compound; case; method; remark; initial-state gallium 1s core-electron binding energy minus its mean value in the film without defects [eV]; initial-state Ga 1s core-level shift (CLS) from the same atom's binding energy in the pristine structure [eV]
a-InGaZnO₄ at a low density of 4.75 g/cm³; "Ga atom (bonded to 4 O; 3.84 Å from the defect) at an O vacancy (charge 0; the missing O was bonded to 1 In and 2 Ga; nearest metals In at 1.6 Å, Ga at 1.6 Å, Ga at 2.5 Å, Ga at 3.3 Å and Ga at 3.6 Å)"; r2SCAN; "not checked against measurements; a learned potential made the glass; includes a lasting rearrangement of the glass; with the core hole its sign may differ"; -0.13; -0.51